Q: What does HSE06+D3 give for GaSF in P3m1 (at 0.5 gigapascals)?
A: The mean electron effective mass is 0.27 m_e.